Computed values

| Formula | Symmetry | System | Functional | Remark | Result |
|---|---|---|---|---|---|
| antimony interstitial in amorphous TaC | - | largest interstitial voids as initial sites, relaxed, arithmetic mean over sites | r2SCAN meta-GGA | this method missed its lab check; a learned potential made the glass; the glass settled further at some sites; some hops end in hardly any well; single hops understate the barrier to diffusion | minimum migration energy for one hop 2.40 eV; saddle-point solution energy of the lowest-barrier hop vs. bulk Sb 4.22 eV |
| HfO2 | Pca21 | Ti on Hf's site next to interstitial H, charge -3, C1 symmetry, local vibrational mode: the highest of 3 | r2SCAN meta-GGA | - | deuterium isotopic shift Δν in the harmonic approximation (D substituted for the defect H) -446.3 cm-1; harmonic H/D frequency ratio with the defect's H replaced by D 1.400 |
| amorphous InGaZnO4 with 6.9 OH per nm² | - | band of the rock of CH2 bonded to C and N (mixed with the rock of CH3 bonded to C; the higher in wavenumber of 2 such; one mode per cell) at the reacting site before the step O-H* + O-SiH2(NEt2)* → (O)2SiH2* + HNEt2 (earlier: SiH2(NEt2)2 binds at O-H and loses NEt2 as HNEt2), 1.2 nm² cell | DFT (PBEsol) | not checked against measurements; one small patch, and a learned potential made the glass | IR band intensity per simulation cell (electric field along the surface normal) 1.9 km/mol |
| amorphous In-Ga-Zn oxide (In:Ga:Zn = 1:2:1) | - | Zn atom (neighbours O at 1.85, 1.90 and 2.00 Å; nearest metal Zn at 2.82 Å; 2.08 Å from the defect) at an O vacancy (charge +2; the missing O was bonded to 2 Ga and 1 Zn; nearest metals Zn at 2.1 Å, Ga at 2.3 Å, Ga at 2.9 Å, Ga at 3.0 Å and Zn at 3.7 Å) | LAK on r2SCAN geometries | such values missed their lab check; a learned potential made the glass; the sign means little, as η is near 1 | ⁶⁷Zn NMR quadrupolar coupling parameter C_Q 43.5 MHz; quadrupolar asymmetry parameter ηQ 0.83 |
| gallium mononitride | - | Ca replacing Ga adjacent to P replacing N (CaGa–PN), total magnetization (μB): 0 for q = +3, 1 for q = +2, metastable minimum for q = +3 | DD-r2SCAN | it has rearranged away from the named sites; one charge is never the lowest (negative U); the same atoms are lower as another defect | (3+/2+) CTL above the VBM 0.28 eV; (3+/2+) CTL below the CBM 3.41 eV |
| (110) twin-boundary diffusion of interstitial H in MnP-type NiSi | - | - | RPBE | not checked against measurements | energy change on moving the defect from bulk NiSi to the boundary (negative if energetically favourable) -0.08 eV |
| Ru in place of Al at the Al3Sc(111)/2L graphene coincidence interface | - | area per solute 0.87 nm², commensurate at 3:16 surface cells, twist angle of 30°, in-plane strains of 1.8% and 1.8% in the graphene | rev-vdW-DF2 | not checked against measurements; an idealized interface, with no sites tried inside the graphene; a lower, rearranged form isn't counted | E_seg,min (from a substitutional site in bulk Al3Sc, negative if bound) 0.44 eV |
| Ru(0001) with 4.0 O/nm² on the terrace | - | etch step *RuO3 + *O → RuO4(g) (the Ru is an adatom, and takes O from the terrace), cell area 1.01 nm² | r2SCAN+rVV10 | not checked against measurements; a lower path may exist; other bonds change too; the saddle may be that of another motion | maximum energy climb along the path through desorption, from any state to a later one 5.16 eV |
| tantalum(III) nitride | P-62m | Na in an interstitial position (Na_i) | RPBE on r2SCAN geometries | not checked against measurements; may not be converged with the cell's size | heat of solution of Na from bulk sodium 9.69 eV |
| reaction Zr(CH3O)(MeCp)* → Zr(CH3O)* + (MeCp)* on Al-terminated D023-ZrAl3(110) | - | - | rev-vdW-DF2 | this method missed its lab check; DFT didn't follow the whole path; the saddle is mainly another motion than the bond's breaking | Ea from the adsorbed reactant 1.91 eV |
| magnesium monoxide | - | Li replacing Mg adjacent to Sc replacing Mg (LiMg–ScMg), energetically preferred configuration in each charge state | HSE06 hybrid DFT | the supercell may bias an open shell's anisotropy; not checked against measurements | ΔE^f (q = +1, EF = Ev, hydrostatic, ΔV/V0 = +1.5%) -69 meV; ΔEf at +2% biaxial strain in the (001) plane, lowest-energy defect orientation, q = +1, EF = E_VBM -113 meV |
| amorphous In-Zn oxide (In:Zn = 5:1) | - | In atom (neighbours O at 2.06, 2.06 and 2.17 Å; H at 1.85 and 1.94 Å; nearest metal In at 3.25 Å; 1.75 Å from the defect) at an O vacancy holding two H (charge 0; as two H on metals; the missing O was bonded to 3 In; nearest metals In at 1.8 Å, In at 2.3 Å, In at 2.4 Å, In at 3.1 Å and In at 3.3 Å) | LAK on r2SCAN geometries | such values missed their lab check, which had only other elements; a learned potential made the glass | ¹¹⁵In nuclear quadrupole coupling constant (C_Q) 179 MHz; quadrupolar asymmetry parameter ηQ 0.60 |